First-principles data

aqueous oxidation of the Si-Si bond of Si(SiH3)2F-SiH3 (a silicon cluster model) by peracetic acid with HF, 3 extra explicit H2O, preassociated etchant at 1 mol/L, multistep oxidation by ωB97M-V/SMD//B3LYP-D4 (remark: this method missed its lab check) => gas-phase electronic contribution to ΔG‡ at 25 °C 60.0 kJ mol⁻¹, continuum solvation contribution to the Gibbs energy of activation at 25 °C -30.7 kJ mol⁻¹, ΔZPVE term in ΔG‡ (25 °C) -1.1 kJ mol⁻¹, thermal enthalpy component of the free energy barrier at 25 °C 0.2 kJ mol⁻¹, entropy correction (-TΔS) to the Gibbs activation energy at 25 °C 55.3 kJ mol⁻¹
aqueous cleavage of the Si-O bond of the silicon oxynitride cluster model Si(NH2)2(OH)-OSiH3 by F⁻ with NH4⁺, microsolvated by 3 additional H2O, c(preassociated etchant) = 1 mol/L, associative path by ωB97M-V/SMD//B3LYP-D4 (remark: this method missed its lab check; probably overstates the barrier, as another protonated group would leave first) => gas-phase electronic contribution to ΔG‡ at 25 °C 178.1 kJ mol⁻¹, continuum solvation contribution to the Gibbs energy of activation at 25 °C -90.1 kJ mol⁻¹, ΔZPVE term in ΔG‡ (25 °C) -11.4 kJ mol⁻¹, thermal enthalpy component of the free energy barrier at 25 °C 1.7 kJ mol⁻¹, entropy correction (-TΔS) to the Gibbs activation energy at 25 °C -5.0 kJ mol⁻¹